{"formula": "Zr2AsPTeSe", "sg": "Cm", "xc": "HSE06", "mixing energy relative to Zr₂As₂TeSe and Zr₂P₂TeSe in the Imm2 structure [meV atom⁻¹]": 0.420}